Computed values

- HfC (Fm$\bar{3}$m), vacancy-assisted Fe migration, Hf-site substitutional–vacancy pair, vacancy also on the Hf site: RPBE on r2SCAN geometries magnetic moment of Fe (at the transition state) 1.76 μB
- NbSi$_2$ (P6$_2$22), vacancy-assisted Fe migration, Nb-site substitutional–vacancy pair, vacancy also on the Nb site: RPBE on r2SCAN geometries magnetic moment of Fe (in the lowest state) 0 μB